We ran RPBE on rescaled r2SCAN geometries on He trapped at a vacancy of Ru in RuAl (Pm-3m) (He next to 8 Al and 6 Ru, including the vacancy's formation, He taken from He gas, removed Ru referred to the pure element) (remark: not checked against measurements) and found that its solution energy without ZPE correction is 3.20 eV and its dissolution energy with r2SCAN zero-point correction is 3.28 eV.

We ran HISS on W_Ga-H complex near the a-HfO2/a-InGa3Zn2O8 interface (distance from interface 1 into the amorphous InGa3Zn2O8: 4.0 Å) (remark: one site in one model; includes a wider rearrangement of the stack; not checked against measurements) and found that its E_b(H) at E_F = E_V of a-InGa3Zn2O8 (vs. free H atom, E_b > 0 means bound) is 6.44 eV, its H binding energy with E_F at midgap of a-InGa3Zn2O8 (free-atom reference, positive = bound) is 4.53 eV and its energy released on binding a free H atom, with the Fermi level at the conduction-band minimum of amorphous InGa3Zn2O8 is 2.12 eV.

When the gas-phase reaction HfCp2Cl2 + SiH3OH → Hf(OSiH3)CpCl2 + CpH (second reactant: a molecular model of a lone silanol, in its smallest model; surface modeled: silica) is calculated with ωB97X-D3(BJ), the 298 K reaction entropy at 1 bar is 34.5 J/(mol K) and the ΔZPE_rxn is -4.3 kJ mol⁻¹.

When the reaction Si-CH3 + HF → Si-F + CH4 of one molecule with one Si-CH3 bond in carbon-doped oxide (SiCOH) with one CH3 per Si (amorphous Si22C22O33H66 model) (3-bond average, typical sites) is calculated with PBE0-D3(BJ) on r2SCAN+rVV10 geometries (remark: barely checked against measurements; the glass is a bond-switching model; probably about 0.2 eV too low, to judge by coupled cluster on molecules), the transition-state energy relative to the gas-phase molecule and pristine glass is 1.61 eV and the E_act with respect to the molecule's most favorable state next to the bond is 2.03 eV.

We ran HSE06 (partly with r2SCAN force constants) + T-matrix and Boltzmann transport on the Si_In defect in GaInZnO4 (R3m) (ordered structure, +1 charge state, defect concentration 1×10²⁰ cm⁻³, electron-phonon scattering neglected) (remark: the same calculation in r2SCAN missed its lab check on dopants that give free carriers; the defect's scattering is probably a little low; the real, disordered material conducts heat much less well) and found that its average phonon-defect scattering rate at 0.5 THz is 0.014 ns⁻¹, its average phonon-defect scattering rate at 1 THz is 0.22 ns⁻¹, its average phonon-defect scattering rate at 1.5 THz is 1.2 ns⁻¹, its average phonon-defect scattering rate at 2 THz is 3.0 ns⁻¹, its average phonon-defect scattering rate at 3 THz is 51 ns⁻¹ and its average phonon-defect scattering rate at 4 THz is 83 ns⁻¹.

When the first intermediate in the aqueous cleavage of the Si-O bond of Si(OSiH3)2F-OSiH3 (a cluster model of SiO2) by water (helped by H2SO4) (3 further explicit waters, etchant at 1 mol/L, its parts already together, associative path; at this point: adduct) is calculated with ωB97M-V/SMD//B3LYP-D4, the Si-O WBO (bond to leaving group) is 0.71, the intrinsic atomic orbital partial charge on the central silicon atom is 1.91 e and the IAO charge on the leaving O is -1.01 e.

We ran RPBE//rev-vdW-DF2 on atomic N on Si-terminated PtSi(011) (axes b < a < c) (remark: the same calculation in rev-vdW-DF2 missed its lab check; the surface itself rearranges) and found that its formation energy w.r.t. NH3(g) + H2(g) is 1.76 eV.

We ran HSE06 ΔSCF on r2SCAN geometries on N_O-S_O in m-HfO2 (charge -1, on the O site with 3 Hf at 2.04 to 2.14 Å and the O site with 4 Hf at 2.14 to 2.25 Å, atom: N with 4 Hf at 2.11 to 2.19 Å and 4 O at 2.55 to 2.71 Å, part of the defect) (remark: such values missed their lab check) and found that its N 1s binding energy minus that of nitrogen substituting for oxygen in charge state -1 is 0.10 eV.

When the reaction N2H4* → 2 NH2* on Mo(321) is calculated with rev-vdW-DF2, the N–N separation in the transition state of the bond undergoing scission is 1.69 Å, the magnitude of the imaginary vibrational wavenumber at the saddle point, slab kept rigid is 537 cm⁻¹, the net Bader charge of the adsorbate at the transition state is -0.13 e and the ZPE correction to the forward barrier is -0.09 eV.

When the reaction RuCp2 → C10H9Ru* + H* (by C-H scission; RuCp2 = bis(cyclopentadienyl)ruthenium) at a full inhibitor layer of bis(dimethylamino)dimethylsilane (bound by SiMe2(NMe2)2 → SiC6H17N2* + ½ H2; 1.9 per nm²), less one molecule per cell, on clean Ru(0001) surface (1.57 nm² surface unit cell) is calculated with r2SCAN+rVV10, the Bader charge on the reacting Ru atom in the transition state is 0.14 e, the Bader charge on the reacting C atom in the transition state is -0.28 e and the Bader charge on the reacting H atom in the transition state is -0.06 e.

We ran r2SCAN meta-GGA on fluorine interstitial migration in Ni2Si (Pnma) (F surrounded by 2 Si and 4 Ni at the rate-determining saddle point for three-dimensional diffusion) and found that its lower vibrational energy ħω of F perpendicular to the migration path (host atoms fixed) is 28 meV and its ħω of F (stiffer of two modes perpendicular to the path, fixed host) is 37 meV.

We ran HSE06//r2SCAN+rVV10 on initially pristine wurtzite-phase ZnO (10-10) after 1 O → 2 Cl exchange at 0.7 O per nm² (surface unit cell of 1.34 nm²) and found that its change in vacuum level on surface modification, aligned to the potential in the slab interior is 0.33 eV.

We ran scalar-relativistic r2SCAN on the Al + Cu system (two neutral atoms in free space) (Φ = V/V_C, with V_C the bare-nucleus Coulomb repulsion, lowest electronic state found) (remark: not checked against measurements) and found that its Coulomb screening factor for atoms 1.8 Å apart is -0.000251 and its Coulomb screening factor for atoms 2 Å apart is -0.000742.

We ran detailed balance with unit sticking on r2SCAN+rVV10//rev-vdW-DF2 on SiHI3 adsorbed on Si/Ti-terminated C54-TiSi2(131) (axes a < b < c) (remark: the same calculation in rev-vdW-DF2 missed its lab check on binding energies; an adsorbate has partly split; some starts fell apart, so it may be short-lived) and found that its desorption rate constant at 200 °C, log10(k/s⁻¹) is -9.3, its desorption rate constant at 300 °C, log10(k/s⁻¹) is -4.8 and its desorption rate constant at 400 °C, log10(k/s⁻¹) is -1.7.

When the gas-phase ion-pair formation e⁻ + Mn(MeCp) → Mn⁺ + MeCp⁻ + e⁻ is calculated with CCSD(T)//ωB97X-D3(BJ) (remark: not checked against measurements), the reaction threshold energy from thermochemistry at 0 K is 8.21 eV.

When Ca3AuN (Pm-3m) (r2SCAN structure) is calculated with r2SCAN + Boltzmann transport with a constant mean free path (remark: not checked against measurements), the orbital MR (B ⊥ I, Bλ = 100 T nm, three-axis average) is 0.83 %, the orbital MR (B ⊥ I, Bλ = 1000 T nm, three-axis average) is 32 %, the orbital Δρ_∥/ρ_0 averaged over three axes at Bℓ = 100 T·nm is 0.21 % and the orbital Δρ_∥/ρ_0 averaged over three axes at Bℓ = 1000 T·nm is 4.7 %.

We ran ωB97X-D3(BJ) on gaseous WOCl4(OH2) (name: aquatetrachlorooxotungsten) and found that its zero-point energy is 0.934 eV.

When the surface reaction SiHOCH(CH2N(CH3)2)(CH3)(ads) → SiOCH(CH2N(CH3)2)(CH3)(ads) + H(ads) on Cu(111) is calculated with optB88-vdW//rev-vdW-DF2 (remark: not checked against measurements), the Δ_rE for separately adsorbed species is 0.23 eV.

When gaseous Ga(vinyl)2 (name: divinylgallium) is calculated with r2SCAN-D4//ωB97X-D3(BJ) (remark: not checked against measurements), the vertical ionization energy is 7.22 eV, the adiabatic IE is 6.10 eV, the EA_vert is 0.65 eV, the adiabatic EA is 1.19 eV and the vertical detachment energy of the anion is 1.56 eV.

We ran ωB97M(2)//PBE0-D3(BJ) on the gas-phase reaction GaCl2(OSiH3) → GaCl(OSiH3) + Cl (remark: not checked against measurements) and found that its bond strength as the dissociation enthalpy at T = 298 K is 408.1 kJ mol⁻¹.

We ran harmonic transition-state theory on optB88-vdW//rev-vdW-DF2 on the H-transfer step from adsorbed AlH3 to the Rh(111) surface, AlH3* → AlH2* + H* (remark: the same calculation in rev-vdW-DF2 missed its lab check on barriers) and found that its lg(k_fwd/s⁻¹) at 200 °C is 13.0, its lg(k_fwd/s⁻¹) at 300 °C is 13.0, its lg(k_fwd/s⁻¹) at 400 °C is 13.1 and its log10 of the reactive sticking coefficient at 300 °C is 0.0.

We ran r2SCAN with HSE06 band edges on the Y_La defect in hexagonal La2O3 (each chemical potential set to the energy per atom of the pure element) (remark: not checked against measurements) and found that its formation energy (E_F = E_g/2) is -0.13 eV and its most stable charge state with the Fermi level at midgap is 0.00 e.

When the P_N defect in β-Si3N4 (6h N site, charge +1, 1 unpaired electron, no free-carrier scattering, 1e20 defects/cm³, averaged over directions) is calculated with HSE06 (partly with r2SCAN force constants) + T-matrix and Boltzmann transport (remark: the same calculation in r2SCAN missed its lab check on dopants that give free carriers; the defect's scattering is probably a little low; leaves out scattering by the defect's spin or reorientation; this method makes the pure crystal's conductivity far too high), the lattice thermal conductivity at 300 K with defect scattering from force-constant changes only is 83.2 W/(m·K).

We ran HISS on a single oxygen vacancy with an added NH unit near the amorphous Al2O3/amorphous InGaZnO4 heterointerface (distance from interface 1 into the amorphous InGaZnO4: 6.4 Å) (remark: one site in one model; the passivant doesn't stay bonded at the defect; includes a wider rearrangement of the stack; the same calculation in HSE06 missed its lab check) and found that its +4/0 trap level above the valence band edge of amorphous InGaZnO4 is 2.50 eV.

When the band of the Ge-H stretch of GeH bonded to two Ge (one mode per cell) at the reacting site after the step H* + H* → H2(g) (with both atoms from the first of two neighbouring top atoms that aren't dimerised (GeH-H and GeH-H); each site atom also has an outer H) on Ge(001)-(2×1):H surface (2.6 nm² supercell) is calculated with r2SCAN+rVV10 (remark: the product may have lower forms), the mean bond length ⟨r⟩ of the stretching bonds is 1.542 Å and the k_∥ (Cartesian, interatomic, along the bond) is 15.1 eV/Å².

When the gas-phase silylation Co(tmeda)Cl2 + SiH4 → Co(tmeda)(SiH3)Cl + HCl (tmeda: tetramethylethylenediamine) is calculated with ωB97M-V//ωB97X-D3(BJ) (remark: not checked against measurements), the Δ_rH(298 K) is 150.4 kJ mol⁻¹, the ΔG_r at 1 bar and 100 °C is 145.5 kJ mol⁻¹, the ΔG_r at 1 bar and 200 °C is 144.1 kJ mol⁻¹, the ΔG_r at 1 bar and 300 °C is 142.6 kJ mol⁻¹ and the ΔG_r at 1 bar and 400 °C is 141.0 kJ mol⁻¹.

When the reaction Ni(iPr-dad)2(g) + 2 SiH3Cl(g) → NiSi(s) + 10/3 CH3CHCH2(g) + SiCl2(g) + 2 CH3CN(g) + 2 HCN(g) + 5 H2(g) (iPr-dad: 1,4-diisopropyl-1,4-diazabutadiene) is calculated with optB88-vdW//rev-vdW-DF2 (remark: this method missed its lab check, putting depositions too far uphill), the electronic contribution to the reaction energy is 7.01 eV, the reaction free energy ΔG(T = 200 °C, p_i = 1 bar for each gas) is -1.92 eV, the reaction free energy ΔG(T = 300 °C, p_i = 1 bar for each gas) is -3.53 eV and the reaction free energy ΔG(T = 400 °C, p_i = 1 bar for each gas) is -5.15 eV.

We ran PBEsol + a Boltzmann size-effect model on AgCa (Cmcm) (orientation-averaged, single crystal, diffuse surface scattering (p = 0)) (remark: not checked against measurements; its bulk resistivity comes from a calculation that missed its lab check) and found that its electrical resistivity at T = 295 K for a square cross-section interconnect line with 5 nm width is 41.8 μΩ-cm, its electrical resistivity at T = 295 K for a square cross-section interconnect line with 10 nm width is 26.5 μΩ-cm, its electrical resistivity at T = 295 K for a square cross-section interconnect line with 20 nm width is 18.7 μΩ-cm and its electrical resistivity at T = 295 K for a square cross-section interconnect line with 50 nm width is 14.0 μΩ-cm.

When Cl substituting for Al at the (112)[1-10] symmetric tilt grain boundary in θ-CuAl2 (one solute atom per 0.83 nm²) is calculated with r2SCAN meta-GGA (remark: not checked against measurements; the solute relaxes over 1 Å off that site), the ΔE_seg for the lowest-energy segregation site, bulk CuAl2 substitutional reference (negative = attractive) is -0.86 eV.

We ran HSE06 hybrid DFT on interstitial H near the interface of SiO2 on Si(001) under 1.5% biaxial tension (5.5 Å inside a-SiO2 from interface 1, coordinated by 1 O (q = +1) or 1 Si (q = -1)) (remark: one site in one model; this method missed its lab check) and found that its E(+1/-1) − E_V, with E_V of Si is 0.80 eV, its distance of the (+1/-1) trap level below E_C of Si is 0.08 eV, its +1/-1 trap level above the valence band edge of amorphous SiO2 is 4.67 eV and its CTL (+1/-1) depth below the a-SiO2 CBM is 2.80 eV.

When a free-standing 0.43 nm diameter [2-1-10] nanowire of WC (P-6m2) (longitudinal transport at 300 K, one 4-atom W2C2 unit per period) is calculated with PBEsol on rescaled r2SCAN geometries (remark: not checked against measurements; partly reconstructed from the ideal cut), the ballistic conductance G with a rigid -0.2 eV shift of the Fermi level is 2.09 G₀, the ballistic conductance G with a rigid -0.1 eV shift of the Fermi level is 2.86 G₀, the ballistic conductance G with a rigid +0.1 eV shift of the Fermi level is 3.00 G₀ and the ballistic conductance G with a rigid +0.2 eV shift of the Fermi level is 2.98 G₀.

When a 180° wall with an (010) wall plane in the polar o-phase (Pca2_1) of ZrO2 (with the tetragonal pattern kept and the polar layers in register) is calculated with r2SCAN meta-GGA (remark: not checked against measurements), the polarization jump across the wall, with O passing through the cation plane is 135.9 μC/cm².